We ran RPBE on rescaled r²SCAN geometries on B at an interstitial site (B_i) in CoSi2 [Fm-3m, #225] (host Co forced off its site and replaced there by B, exposed to 1 bar B2H6 + 1 bar H2, compound formation suppressed) (remark: not checked against measurements; the lowest interstitial has a host atom off its site, which may take a high barrier to reach; in the undisturbed crystal it would dissolve less, bind to vacancies much more strongly and perhaps move faster) and found that its log10 of the solubility in B atoms per host atom (100 °C) is -5.0.
We ran DFT-r2SCAN on the Ga-F pair (Ga_Zr–F_i) in monoclinic ZrO2 [P2_1/c, #14] (0 charge state, on the oxygen site with 3 zirconium neighbors between 2.05 and 2.16 Å) and found that its Bader charge of O (one atom 3.9 Å from the defect's centre) is -1.34 e, its Bader charge of Zr (one atom 4.0 Å from the defect's centre) is 2.67 e and its Bader charge of Zr (one atom 4.6 Å from the defect's centre) is 2.66 e.
We ran RPBE + transition-state theory with a kT/h prefactor on a silicon dangling bond back-bonded to three silicon atoms near the interface of SiO2 with Si(001) (0.7 Å into the Si from interface 2, total charge 0, reaction: Si-F + H2O → Si-OH + HF) (remark: one path at one site in one model; not checked against measurements) and found that its log10 of the zero-point-corrected forward rate per second (at 125 °C) is 1.1, its log10 of the zero-point-corrected forward rate per second (at 400 °C) is 6.2, its log10 of the zero-point-corrected reverse rate per second (at 125 °C) is 3.3 and its log10 of the zero-point-corrected reverse rate per second (at 400 °C) is 7.4.
We ran DFT-r2SCAN on wurtzite AlN co-doped with Zn (12.5% of cation sites) and W (4.17% of cation sites) (no applied stress, one quasirandom Al40Zn6W2N48 supercell, lowest-energy route found for polarity inversion of 48 f.u., path unconstrained) (remark: not checked against measurements) and found that its switching barrier is 81.0 meV per formula unit.
When AlCl adsorbed on Al-terminated D023-ZrAl3(110) is calculated with rev-vdW-DF2 (remark: this method missed its lab check on binding energies; some starts fell apart, so it may be short-lived), the harmonic free energy of adsorption at 10 Pa (200 °C) is -0.71 eV, the harmonic free energy of adsorption at 10 Pa (300 °C) is -0.48 eV and the harmonic free energy of adsorption at 10 Pa (400 °C) is -0.25 eV.
We ran PBE0-D3(BJ) on r²SCAN+rVV10 geometries on the reaction Si-O + HBr → Si-Br + H-O of one molecule with one Si-O bond in La2Si2O7 (amorphous) (attack at the Si of one SiO4 unit, 1.66 Å bond taken as typical, leaving O shared by 2 Si with a bridging angle of 118°) (remark: the same calculation in r2SCAN+rVV10 missed its lab check on reaction energies; a learned potential made the glass; other bonds change too; the search is unsure in glasses with a metal) and found that its reaction energy (from the free gas and the empty glass, negative if favourable) is 0.86 eV.
When a Zr monomer on Al(111) is calculated with transition-state theory on RPBE with r²SCAN+rVV10's prefactor (remark: the same calculation in r2SCAN+rVV10 missed its lab check on barriers), the rate per path of hopping in the easiest direction (25 °C) is 4.9e+10 s⁻¹.
We ran transition-state theory on rev-vdW-DF2//r²SCAN+rVV10 on the reaction H2(g) + C2H5* → H* + C2H6(g) (exchange with a surface group; the molecule's H atom bonds to the surface group's C atom, and the rest of the molecule stays on the surface) at a surface In atom on H-precovered InN(0001), reaction site excepted (3/4 ML H, with an H-terminated In neighbour, 1.30 nm² supercell) (remark: not checked against measurements) and found that its log10 of the rate of crossing the barrier in s⁻¹ (from the gas at 1 Torr, per free site, 400 °C) is -3.0, its log10 of the rate of crossing the barrier in s⁻¹ (from the gas at 1 Torr, per free site, 550 °C) is -1.8 and its log10 of the rate of crossing the barrier in s⁻¹ (from the gas at 1 Torr, per free site, 700 °C) is -0.9.
When the reaction TaH2Cp2* → TaH2(Cp)* + (Cp)* on N-terminated ε-TaN(10-11) is calculated with rev-vdW-DF2, the Ta-C distance in the transition state (breaking bond) is 3.27 Å, the magnitude of the transition state's imaginary frequency (rigid slab) is 109 cm-1, the net Bader charge on the adsorbate in the transition state is -0.42 e and the zero-point correction to the forward barrier is -0.02 eV.
We ran HISS on the Al-vacancy pair (Al_Ga–V_N) in GaN (total spin moment of 1 μB in the +2 charge state and 0 μB in the +1 charge state) (remark: one charge is never the lowest (negative U); the pair isn't bound at some charges; such values missed their lab check) and found that its emission width at 0 K (electron capture at charge +2) is 0.44 eV.
We ran LAK on r²SCAN geometries on a Zn atom (with a share of the trapped electrons; neighbours O at 2.02, 2.03 and 2.16 Å; nearest metal Zn at 2.34 Å; 2.7 Å from the defect) at interstitial H (charge -1; as a hydroxyl; nearest metals Zn at 2.4 Å, Zn at 2.4 Å, Zn at 2.4 Å, Zn at 2.7 Å and Ga at 2.9 Å) in amorphous Ga-Zn mixed oxide with a molar Ga-to-Zn ratio of 1:2 (remark: such values missed their lab check; a learned potential made the glass; it may ionize in a larger cell; metals trap two of the electrons, and in HSE06 such forms are almost never as stable as charge +1; includes a lasting rearrangement of the glass) and found that its quadrupole coupling C_Q of ⁶⁷Zn is -21.3 MHz and its field-gradient asymmetry η is 0.68.
We ran HSE06 on r²SCAN+rVV10 geometries on La-doped, O-deficient tetragonal ZrO2 (P42/nmc) with La on 6.25% of cation sites and compensating vacancies on 1.56% of O sites (in-plane lattice fixed to the polar phase's (111) plane at -2% biaxial strain, most stable orientation of this phase, one Zr30La2O63 special quasirandom structure) (remark: not checked against measurements) and found that its highest filled level relative to the polar Pca21 film's (aligned at the anions) is -0.07 eV and its lowest empty level relative to the polar Pca21 film's (aligned at the anions) is 0.37 eV.
We ran rev-vdW-DF2 on the band of the Si-Ge stretch of GeH3 bonded to Si (mixed with the motion of the slab's own bonds; one mode per cell) at the reacting site after the step Ge2H6(g) → GeH3* + GeH3* (at the two atoms of one dimer (bare Si and bare Ge)) on Si(001)-(2×1) slab with the remaining surface sites passivated by hydrogen (in-plane cell area of 2.4 nm²) (remark: the product may have lower forms) and found that its mean length of the stretching bonds is 2.389 Å.
When H2 on the rutile TiO2 (110) surface, bare (intact molecule, surface coverage 0.87 nm^-2) is calculated with r²SCAN+rVV10, the shortest bond from adsorbate H to surface Ti is 2.44 Å and the largest change in H-H bond length on adsorption is 0.010 Å.
We ran rev-vdW-DF2//r²SCAN+rVV10 on the ligand transfer F* + HI → I* + HF, which hands I to a top In atom (originally bonded to 6 F) on InF3 surface with (01-12) orientation (surface area of 1.17 nm² per cell) (remark: r2SCAN+rVV10 missed its lab check on barriers; a more strongly bound state lies off this path) and found that its overall barrier (largest rise from any state to a later one, desorption included) is 0.41 eV.
When a single Rh adatom on Au(100) is calculated with transition-state theory on PBEsol with r²SCAN+rVV10's prefactor (remark: the same calculation in r2SCAN+rVV10 missed its lab check on barriers; the adatom is metastable, as it's lower once it enters or rearranges the surface; functionals disagree on its spin), the rate per path of hopping in the easiest direction (25 °C) is 2.5e-11 s⁻¹, the rate per path of hopping in the easiest direction (100 °C) is 1.1e-06 s⁻¹, the rate per path of hopping in the easiest direction (250 °C) is 0.23 s⁻¹ and the rate per path of hopping in the easiest direction (400 °C) is 200 s⁻¹.